With HSE06, we obtain for Na<sub>3</sub>Ca<sub>3</sub>AlSb<sub>4</sub> [P6<sub>3</sub>mc] a calculated minimum direct band gap of 1.00 eV, a calculated electronic band gap E<sub>g</sub> with SOC included of 0.88 eV and a calculated lowest direct bandgap including spin-orbit interaction of 0.88 eV. With HSE06, we obtain for Rb<sub>11</sub>O<sub>5</sub>Br [C2/m] a calculated minimum direct band gap of 1.68 eV and a calculated electronic band gap E<sub>g</sub> with SOC included of 1.58 eV. Calculations on Cs2RuBr6 [I4/mmm] with r2SCAN+rVV10 yield a calculated minimum direct band gap of 0.38 eV. Calculations on C7H6CoN4 [C2/c] with HSE06 yield a calculated minimum direct band gap of 4.13 eV. Calculations on KGaOS [Pmc2<sub>1</sub>] with HSE06 yield a calculated minimum direct band gap of 3.95 eV and a calculated electronic band gap E<sub>g</sub> with SOC included of 3.73 eV. With r2SCAN, we obtain for RbNbO3 [P4mm] a calculated minimum direct band gap of 3.11 eV. With HSE06, we obtain for Ca<sub>2</sub>YRhO<sub>6</sub> [P2<sub>1</sub>/c] a calculated minimum direct band gap of 1.15 eV. With r2SCAN+rVV10, we obtain for Cs<sub>2</sub>CdNp<sub>2</sub>S<sub>6</sub> [C2/m] a calculated minimum direct band gap of 1.14 eV and a calculated electronic band gap E<sub>g</sub> with SOC included of 0.97 eV. Calculations on NaAlBr4 [Pnma] with r2SCAN+rVV10 yield a calculated minimum direct band gap of 4.89 eV. Calculations on TlGeVTe3 [P21/m] with HSE06 yield a calculated minimum direct band gap of 0.38 eV. Calculations on SnNb(PO4)2 [C2/m] with HSE06 yield a calculated minimum direct band gap of 2.27 eV. Calculations on C<sub>16</sub>H<sub>12</sub>N<sub>8</sub>PdPtS<sub>4</sub> [C2/m] with r2SCAN+rVV10 yield a calculated minimum direct band gap of 1.53 eV and a calculated electronic band gap E<sub>g</sub> with SOC included of 1.47 eV. With HSE06, we obtain for CsPuHCl<sub>6</sub> [P1] a calculated minimum direct band gap of 2.74 eV. With HSE06, we obtain for C<sub>12</sub>H<sub>18</sub>Cu<sub>4</sub>I<sub>4</sub>N<sub>4</sub> [P-1] a calculated minimum direct band gap of 3.81 eV, a calculated electronic band gap E<sub>g</sub> with SOC included of 3.70 eV and a calculated lowest direct bandgap including spin-orbit interaction of 3.70 eV. With HSE06, we obtain for Rb<sub>3</sub>CuTe<sub>2</sub> [R-3c] a calculated minimum direct band gap of 2.86 eV, a calculated electronic band gap E<sub>g</sub> with SOC included of 2.63 eV and a calculated lowest direct bandgap including spin-orbit interaction of 2.66 eV. With HSE06, we obtain for NaHgF<sub>4</sub> [C2/m] a calculated minimum direct band gap of 2.32 eV and a calculated electronic band gap E<sub>g</sub> with SOC included of 2.11 eV.